Computed values

Crystal	Space group	Case	Functional	Remark	Result
A15 Mo$_{3}$Ge	-	Zn$_\text{Ge}$ defect, 1/8 substitution	DFT-HSE06	-	DOS within ~0.4 eV of E$_{F}$ 0.396 states/eV per atom
hexagonal AlBaGe	P$\bar{6}$m2	-	DFT (LDA)	-	DOS within ~0.4 eV of E$_{F}$ 0.526 states/eV per atom
hexagonal Zn$_{4}$AuZr	P6/mmm	Ti$_\text{Zr}$ defect, 1/6 substitution	DFT-r2SCAN	-	DOS within ~0.4 eV of E$_{F}$ 0.385 states/eV per atom
MnFe6Ni7	P4/mmm	Au substituting for Ni (site 2 of 4), 7.14% Au	DFT-PBEsol	-	DOS within ~0.4 eV of E$_{F}$ 0.910 states/eV per atom; spin polarization around the Fermi energy -11.17 %; net spin magnetisation per cell 41.62 Bohr magnetons; max. atomic spin moment m$_{s}$ 2.641 Bohr magnetons
CrIrPt2	P4/mmm	neutral Ir-on-Cr antisite, 32-atom cell	DFT-r2SCAN	-	DOS within ~0.4 eV of E$_{F}$ 1.035 states/eV per atom; spin polarization around the Fermi energy 34.78 %; net spin magnetisation per cell 18.5 Bohr magnetons; max. atomic spin moment m$_{s}$ 3.060 Bohr magnetons
trigonal Ru$_{3}$Mn$_{8}$Nb	P3m1	-	r2SCAN+rVV10	-	DOS within ~0.4 eV of E$_{F}$ 1.052 states/eV per atom
TiMnGa4	P4/mmm	Hf substituting for Ti, 1 in 4	DFT-r2SCAN	-	DOS within ~0.4 eV of E$_{F}$ 0.265 states/eV per atom
trigonal MoW$_{4}$TaN$_{6}$	P3m1	-	OFR2	-	DOS within ~0.4 eV of E$_{F}$ 0.669 states/eV per atom
orthorhombic ZnHf$_{5}$	Cmmm	Zr$_\text{Hf}$ defect (site 1 of 3), 1/30 substitution	DFT-HSE06	-	DOS within ~0.4 eV of E$_{F}$ 0.760 states/eV per atom
orthorhombic AlPtY	Pnma	-	vdW-DF2	-	DOS within ~0.4 eV of E$_{F}$ 0.558 states/eV per atom
tetragonal CuIr$_{4}$Sr$_{2}$Sb$_{3}$	P$\bar{4}$m2	-	LDA (VWN)	-	DOS within ~0.4 eV of E$_{F}$ 0.530 states/eV per atom
rhombohedral GaPt$_{3}$O$_{8}$	R$\bar{3}$m	-	HSE03	-	DOS within ~0.4 eV of E$_{F}$ 0.520 states/eV per atom
monoclinic Al$_{2}$GaAu$_{3}$	P2$_{1}$/m	Au$_\text{Ga}$[0] defect, 24-atom supercell	DFT-r2SCAN	-	DOS within ~0.4 eV of E$_{F}$ 0.270 states/eV per atom
trigonal In$_{3}$AuNi$_{2}$Y$_{3}$	P31m	Sc$_\text{Y}$ defect, 1/9 substitution	SOGGA	-	DOS within ~0.4 eV of E$_{F}$ 0.621 states/eV per atom
ZrTiFe2	P4/mmm	V substituting for Ti, 1 in 8	DFT-HSE06	-	DOS within ~0.4 eV of E$_{F}$ 0.214 states/eV per atom
trigonal NiRhP	P31m	S$_\text{P}$ defect (3-fold site), 1/9 substitution	DFT-HSE06	-	DOS within ~0.4 eV of E$_{F}$ 0.238 states/eV per atom
Co2PtNi2Al5	P4mm	neutral Al vacancy (next to 4 Co and 4 Ni), 40-atom cell	HISS	-	DOS within ~0.4 eV of E$_{F}$ 0.227 states/eV per atom
Zr2VFe3	R-3m	Mo substituting for Zr, 1 in 8	r2SCAN+rVV10	doubtful	DOS within ~0.4 eV of E$_{F}$ 0.763 states/eV per atom; spin polarization around the Fermi energy 16.83 %; net spin magnetisation per cell 17.66 Bohr magnetons; max. atomic spin moment m$_{s}$ 2.435 Bohr magnetons
L12 PtFe$_{3}$	Pm$\bar{3}$m	Ir$_\text{Pt}$ defect, 1/8 substitution	DFT-HSE06	-	DOS within ~0.4 eV of E$_{F}$ 0.344 states/eV per atom; spin polarization around the Fermi energy -50.56 %; net spin magnetisation per cell 78.68 Bohr magnetons; max. atomic spin moment m$_{s}$ 3.316 Bohr magnetons
A15 Mo3Al	Pm-3n	Fe substituting for Mo, 8.33% Fe	DFT-PBEsol	-	DOS within ~0.4 eV of E$_{F}$ 0.563 states/eV per atom
Ag5Al7	Pm	Au substituting for Ag (site 4 of 5), 1 in 10	AM05	-	DOS within ~0.4 eV of E$_{F}$ 0.321 states/eV per atom
tetragonal Ga$_{8}$RuZr$_{2}$	P4/mmm	V$_\text{Zr}$[0] defect, 44-atom supercell	DFT-r2SCAN	-	DOS within ~0.4 eV of E$_{F}$ 0.339 states/eV per atom
Ba2Au6ZnGa	R-3m	Cd substituting for Ga, 1 in 4	optB88-vdW	-	DOS within ~0.4 eV of E$_{F}$ 0.381 states/eV per atom
tetragonal AuPtMg$_{2}$Ba	I4mm	Pt$_\text{Au}$[0] defect, 25-atom supercell	DFT-PBEsol	-	DOS within ~0.4 eV of E$_{F}$ 0.404 states/eV per atom
hexagonal Ta$_{3}$Ti$_{2}$Ge$_{3}$	P6$_{3}$/mcm	Ti$_\text{Ta}$[0] defect, 32-atom supercell	DFT-PBEsol	doubtful: the cells may differ in a second way, such as a distortion that only some of them made, so their differences needn't come from the stated change	DOS within ~0.4 eV of E$_{F}$ 0.707 states/eV per atom
rock-salt tantalum carbide	-	Cr$_\text{Ta}$ defect, 1/16 substitution	DFT-r2SCAN	-	DOS within ~0.4 eV of E$_{F}$ 0.316 states/eV per atom; spin polarization around the Fermi energy 4.65 %; max. atomic spin moment m$_{s}$ 2.279 Bohr magnetons
Nb3MoRu	C2/c	W substituting for Mo, 1 in 6	DFT-r2SCAN	-	DOS within ~0.4 eV of E$_{F}$ 0.473 states/eV per atom
Pt5Cu3	R-3m	Pd substituting for Pt (site 2 of 3), 20% Pd	DFT-PBEsol	-	DOS within ~0.4 eV of E$_{F}$ 0.727 states/eV per atom
cubic Fe$_{5}$Hf	F$\bar{4}$3m	Ni$_\text{Fe}$ defect (16-fold site), 1/20 substitution	DFT-PBEsol	-	DOS within ~0.4 eV of E$_{F}$ 0.996 states/eV per atom; spin polarization around the Fermi energy -22.76 %; net spin magnetisation per cell 36.52 Bohr magnetons; max. atomic spin moment m$_{s}$ 2.822 Bohr magnetons
hexagonal Sn$_{3}$Pd$_{2}$RuMg$_{3}$	P$\bar{6}$2m	Ga$_\text{Sn}$ defect, 1/9 substitution	optB88-vdW	-	DOS within ~0.4 eV of E$_{F}$ 0.419 states/eV per atom
Ba2PtCu	R3m	K substituting for Ba (site 1 of 2), 1 in 14	r2SCAN+SOC	-	DOS within ~0.4 eV of E$_{F}$ 0.669 states/eV per atom
monoclinic Bi$_{2}$AgF$_{8}$	C2/m	V$_\text{F}$[0] defect (next to 2 Ag), 33-atom supercell	DFT-r2SCAN	-	DOS within ~0.4 eV of E$_{F}$ 0.163 states/eV per atom